First-principles data

compound, symmetry, theory, lowest optical phonon frequency at Γ (imaginary shown as negative) [cm^-1]
MgZn5SiO8, "Immm, orthorhombic", SevenNet-0 (machine-learned potential), 72.06
PbIn2O4, "Fd-3m, cubic", BEEF-vdW, 88.02